SiCl2SiCl3 on Ni/Si-terminated NiSi(111) by rev-vdW-DF2 → net Bader charge on the adsorbate -0.26 e, work function change on adsorption (one adsorbate per 1.16 nm²) 0.29 eV, highest harmonic wavenumber of the adsorbate 569 cm-1
m-hafnia, V_O–Sn_Hf, O sublattice position coordinated by 3 Hf atoms, mean separation 2.08 Å, total spin magnetization 0 μB (charge state +2), 1 μB (charge state +1), metastable state of the +1 defect by DD-r2SCAN (remark: one charge is never the lowest (negative U)) → transition level above valence band (+2/+1) 3.85 eV, transition level below conduction band (+2/+1) 2.73 eV
Si(100)-(2×1), with one F on each dimer atom, etch step (*Si)SiF3 + F(g) → *Si• + SiF4(g) (F• breaking the last Si-Si back bond; once the site has reacted with 2 F2; Ge in place of one of the site's Si neighbours), 1.18 nm² cell by r2SCAN+rVV10 (remark: not checked against measurements; its electronic state is in doubt) → reaction energy (from the separated reactants to the adsorbed products, before desorption) -4.71 eV, desorption energy of the gaseous product 0.53 eV
HfF4(100), reaction HfH3* + F* + H2(g) → HfH4* + HF(g) at a top Hf atom (originally bonded to 6 F), 1.52 nm² cell by ωB97M-V//r2SCAN+rVV10 (remark: not checked against measurements) → reaction energy of the ligand's uptake 2.09 eV
amorphous InGaZnO4, O atom (bonded to 2 In and 2 Ga at 1.82 to 2.61 Å), defect-free, quenched sample 7 by r2SCAN with semicore states (remark: such values missed their lab check; a learned potential made the glass) → quadrupole coupling C_Q of ¹⁷O 3.34 MHz
monolayer HfSe2 on a polar monolayer of α-In2Se3-type In2S3, 1×1 on 1×1 cells, the polar layer strained to fit by r2SCAN+rVV10 (remark: not checked against measurements) → biaxial strain of the α-In2Se3-type In2S3 layer -3.08 %, biaxial strain of the HfSe2 layer 0.00 %
pre-reaction adduct of MoO2Br2 and SiF(OH)(OSiH3)2 on the gas-phase pathway to MoO(OSiF(OSiH3)2)(OH)Br2, singlet; second reactant: a molecular model of a silanol beside a fluoride; surface modeled: silica by PBE0-D3(BJ)//ωB97X-D3(BJ) (remark: not checked against measurements) → enthalpy at 298 K relative to the separated reactants -34.1 kJ/mol
Cu (copper) (No. 225), Ta_Cu-C_i pair, supercell with 108 lattice sites by RPBE on rescaled r2SCAN geometries (remark: not checked against measurements) → binding energy (of the most stable configuration found, positive if they attract) 0.978 eV
ZB gallium arsenide, Sn_i migration, path: the lowest for long-range travel, charge +2 by PBEsol → migration barrier 1.08 eV
amorphous Si3N4 with 4.3 NH2 and 4.3 NH per nm², reaction N-H* + Ru(EtCp)(dmpd) → N-Ru(dmpd)* + EtCpH (Ru(EtCp)(dmpd) = (2,4-dimethylpentadienyl)(ethylcyclopentadienyl)ruthenium) at a full inhibitor layer of acetylacetone (enol) (bound by Hacac + NH2* → C5H7O2* + NH3; 3.4 per nm²), less one molecule per cell,, 1.16 nm² cell by optB88-vdW//r2SCAN+rVV10 (remark: not checked against measurements; a spectator ligand has slipped on or left its metal; crowded by its periodic images; its edge-sharing tetrahedra may be unusually reactive; one patch of a glass that a learned potential made; the slab has a lower form) → activation barrier (from the adsorbed state) 3.40 eV
Pbcn ZrO2 (111) slab in vacuum (4 cation layers), indices in the a, b, c = 5.0, 5.6, 5.2 Å setting, adsorbate-free by r2SCAN on r2SCAN+rVV10 geometries (remark: not checked against measurements; the Pbcn crystal isn't quite a minimum; it may have no barrier to the lower form; only metastable) → surface energy (mean of both faces) 1.32 J/m², energy relative to the bulk monoclinic (P21/c) phase 623.9 meV per cation, magnitude of the difference between its faces' vacuum levels 0.00 eV
Cu6BaAs2 (No. 123), structure optimized with r2SCAN by LAK → ballistic conductance per area (across the (001) plane) 0.312 ×10¹⁵ S/m², ballistic conductance per area (across the (100) plane) 0.407 ×10¹⁵ S/m², ballistic conductance per area (across the (110) plane) 0.454 ×10¹⁵ S/m², ballistic conductance per area (across the (101) plane) 0.421 ×10¹⁵ S/m², ballistic conductance per area (across the (111) plane) 0.454 ×10¹⁵ S/m²